Benchmark for D022 NbAl3

Lattice constant a. In the lab it is 3.841 Å and 3.845 Å (D0_22). Calculations give 3.816 Å with r²SCAN0, 3.84 Å with rev-vdW-DF2, 3.825 Å with PBE0, 3.829 Å with r²SCAN+rVV10, 3.825 Å with HSE06, 3.836 Å with vdW-DF3-opt2, 3.852 Å with LAK, 3.823 Å with AM05, 3.834 Å with r2SCAN, 3.85 Å with PBE, 3.824 Å with r²SCAN+D4, 3.794 Å with LDA, 3.823 Å with PBEsol and 3.887 Å with BLYP.

Lattice constant c. Measurements give 8.609 Å (D0_22) and 8.641 Å. Calculations give 8.624 Å with BEEF-vdW, 8.558 Å with AM05, 8.591 Å with vdW-DF-cx, 8.751 Å with BLYP, 8.627 Å with LAK, 8.584 Å with HSE06, 8.577 Å with r2SCAN, 8.456 Å with revPBE+D3, 8.574 Å with revTPSS, 8.528 Å with r²SCAN+D3, 8.561 Å with r²SCAN-L, 8.583 Å with PBE0, 8.51 Å with LDA and 8.631 Å with PBE.